Computed values

When Cd5HgS3Se3 (space group P3m1, trigonal) is calculated with SevenNet-l3i5 (machine-learned potential), the minimum optical phonon frequency ω_min at the Γ point (imaginary modes negative) is 19.80 cm⁻¹.

When MnCo2B4 (space group Immm, orthorhombic) (FM configuration) is calculated with r2SCAN, the total magnetic moment per atom is 0.29 Bohr magnetons per atom.

When Ni2AuTe6 (space group P-31m, trigonal) is calculated with HISS+SOC, the calculated electronic band gap is 0.00 eV.

We ran DD-PBE0 on ScAlO3 (space group R-3c, rhombohedral) and found that its calculated electronic band gap is 6.19 eV.

We ran MACE-MPA-0 (machine-learned potential) on Ag12Sn2BiAs (space group I4/mmm, tetragonal) and found that its volume per atom is 19.7 Å3/atom.

When Co9B2Ge4 (space group I-42m, tetragonal) (uniaxially strained by +1.5% along [001]) is calculated with r2SCAN, the mean transverse normal strain is -0.409 %.

When Nb3Ru4In (space group R-3m, rhombohedral) is calculated with PBEsol, the volume per atom is 15.6 Å3/atom.

When Li2MgSnS4 (space group Pc) is calculated with r2SCAN+rVV10, the hole eff. mass (directional harmonic avg.) is 0.815 m_0.

We ran HSE06 on Pt4Te (space group P-421c, tetragonal) (remark: doubtful: it includes the strain energy of another functional's geometry) and found that its formation energy is -0.08 eV per atom.

When LaNi5 (space group P6/mmm, hexagonal) (lattice fixed to that of PuNi5) is calculated with r2SCAN, the total magnetic moment per atom is 0.28 Bohr magnetons per atom.

When L12 TiAl3 (space group Pm-3m, cubic) (under biaxial strain of +0.75% in the (001) plane) is calculated with LDA, the D(E) averaged from about 0.2 eV below to about 0.2 eV above E_F is 0.602 states/eV per atom and the ⟨v_F⟩ is 5.138 10⁵ m/s.

We ran HSE06 on Cd2GeTe4 (space group I-42m, tetragonal) and found that its calculated minimum direct band gap is 1.934 eV.

We ran PET-OMAD-S (machine-learned potential) on MgHg2Zn3Te6 (space group Pmm2, orthorhombic) (under an applied pressure of 2 GPa) and found that its volume per atom is 29.7 Å3/atom.

When Ge3Se2S (space group Amm2, orthorhombic) (+1.6% (001) biaxial strain, out-of-plane dimension fixed) is calculated with r2SCAN+rVV10, the average nearest-neighbour interatomic distance is 2.509 Å, the shortest bond length from Se to its first coordination sphere is 2.518 Å and the maximum first-shell Se–neighbour separation r_max is 2.768 Å.

When LaPt3 (space group Pm-3m, cubic) is calculated with PET-OMat-S (machine-learned potential), the G_VRH is 43.66 GPa, the Young's modulus (Voigt–Reuss–Hill average) is 118.1 GPa, the single-crystal elastic constant C11 is 186.3 GPa, the single-crystal elastic constant C12 is 107.5 GPa, the single-crystal elastic constant C44 is 46.75 GPa and the Poisson's ratio from the Hill-averaged bulk and shear moduli is 0.353.

When CoRh3Bi4S4 (space group R3, rhombohedral) is calculated with rSCAN (remark: doubtful), the CBM effective mass is 0.60 m_0.